r2SCAN+rVV10 run on Sc₅SbTe₅ (001) in C2/m, terminated by a half layer of Te over ScTe finished: work function = 4.21 eV
DFT-r2SCAN run on TiNb₃B₄ (100) in Pmm2, terminated by TiNbB₂ over Nb₂B₂ finished: work function = 3.61 eV
DFT-r2SCAN run on SrCa₂O₃ (101̄2) in P3̄m1, terminated by SrCa₂O₃ over SrCa₂O₃ finished: computed gap at face = 3.25 eV
DFT-HSE06 run on BZT (barium zinc tantalate), (0001) face, terminated by a half layer of Zn over Ba, from the bulk band edges finished: ionization potential = 5.28 eV
r2SCAN with HSE06 band edges run on Sr₂ZnPdO₅ in Cmc2₁, cobalt atom occupying a zinc lattice site (remark: further charges may be stable) finished: unpaired electrons (charge +1) = 4, unpaired electrons (charge 0) = 3
DD-RSH-CAM run on orthorhombic antimony triselenide, hydrogen atom occupying a selenium lattice site, site 4c at 0.37 0.25 0.55 finished: transition level above valence band (+1/-1) = 1.11 eV, transition level below conduction band (+1/-1) = 0.27 eV
DFT-r2SCAN run on Ba3Si4P6 in P21/m, (10-1) surface, ending in half a plane of Ba over Si finished: outer atoms move out from slab middle (Ba) = -0.42 Å
r2SCAN with HSE06 band edges run on ZnCN2 in I-42d, Mg on Zn's site (remark: further charges may be stable) finished: unpaired electrons (charge +1) = 1, unpaired electrons (charge 0) = 0.00
DFT-r2SCAN run on Ca₂Ge₀.₆₂₅Si₀.₃₇₅O₄ in Pnma, random mixed crystal finished: mean nearest neighbour distances (Ge–O) = 1.77 Å, mean nearest neighbour distances (Si–O) = 1.65 Å
DFT-r2SCAN run on HgCd₂O₃ (110) in Imm2, terminated by a half layer of Hg over O finished: tensile surface stress averaged over directions = -0.5 N/m
DFT-r2SCAN run on Pd₂.₂₅Ni₀.₇₅B in Pnma, random mixed crystal finished: mixing energy = 57.9 meV/atom, interaction parameter = 0.412 eV per shared site, density = 10.28 g/cm³, volume above Vegard's law = 1.1 %
DFT-r2SCAN run on LaZn₂InAl (001) in I4̄m2, terminated by a half layer of Zn over InAl finished: work function = 4.50 eV